Simulation summary

According to r²SCAN, CaNb(PO₄)₂(11-1) surface in C2/m (outermost layer a half-occupied layer of CaO₂, subsurface O) has a site-projected magnetic moment of the outermost Nb atoms of 0.00 μB.
According to r²SCAN, Gd₂Au₂Sn(201) surface in P4/mbm (outermost layer Au, subsurface Gd) has a site-projected magnetic moment of the outermost Gd atoms of 7.12 μB.
At the r²SCAN+rVV10 level, the (100) surface of CH3CoNa3O7P2 in P21/m (ending in O (out of PO) over 2 H, C, P (out of PO) and Na) shows a site-projected magnetic moment of the outermost Co atoms of 2.53 μB.
At the r²SCAN level, the (010) surface of Sc3Co2Ge3 in Cmcm (ending in 2 Sc over 2 Ge) shows a site-projected magnetic moment of the outermost Co atoms of 1.19 μB.
According to r²SCAN, NiFe₅O₈(10-11) surface in R-3m (outermost layer a half-occupied layer of Fe, subsurface Fe and 4 O) has a site-projected magnetic moment of the outermost Fe atoms of 3.11 μB and a site-projected magnetic moment of the outermost Ni atoms of 1.58 μB.
At the r²SCAN+U level, trirutile cobalt(II) antimonate(100) surface (outermost layer 3 O, subsurface CoSb₂) shows a site-projected magnetic moment of the outermost Co atoms of 2.58 μB.
At the r²SCAN level, Ag₂FeGeSe₄(010) surface in Pmn2₁ (outermost layer Ag₂Se₂, subsurface FeGeSe) shows a site-projected magnetic moment of the outermost Fe atoms of 3.32 μB.
At the r²SCAN level, Mn₃Au₁₁(20-1) surface in C2/m (outermost layer a half-occupied layer of Au, subsurface Au, Au, Au and Mn) shows a site-projected magnetic moment of the outermost Mn atoms of 4.34 μB.
According to r²SCAN, YbCuW₂O₈(011) surface in P2/c (outermost layer O (out of CuO), subsurface a half-occupied layer of O, Cu (out of CuO) and W) has a site-projected magnetic moment of the outermost Yb atoms of 0.72 μB.
According to r²SCAN, D019 MoCo₃(10-11) surface in P6₃/mmc (outermost layer MoCo, subsurface 2 Co) has a site-projected magnetic moment of the outermost Co atoms of 1.67 μB.
At the r²SCAN+U level, BaCo(SeO₃)₂(101) surface in Pnma (outermost layer Co, subsurface O, 2 O and Se) shows a site-projected magnetic moment of the outermost Co atoms of 2.52 μB.
According to r²SCAN+U, TiGeVO₆(100) surface in P4₂nm (outermost layer 3 O, subsurface TiGeV) has a site-projected magnetic moment of the outermost V atoms of 0.74 μB.
According to r²SCAN, Co₄Ni₃(011) surface in Immm (outermost layer a half-occupied layer of Ni, subsurface Ni and Co) has a site-projected magnetic moment of the outermost Ni atoms of 0.85 μB and a site-projected magnetic moment of the outermost Co atoms of 2.06 μB.
At the r²SCAN+U level, LaMoO₄(100) surface in Cmcm (outermost layer a half-occupied layer of LaMoO₄, subsurface LaMoO₄) shows a site-projected magnetic moment of the outermost Mo atoms of 0.40 μB.
According to r²SCAN, the (101) surface of VAuGa in P4/nmm (ending in Ga over V) has a site-projected magnetic moment of the outermost V atoms of 2.14 μB.
According to r²SCAN, B19 VPt(101) surface in Pmma (outermost layer V, subsurface Pt) has a site-projected magnetic moment of the outermost V atoms of 1.99 μB.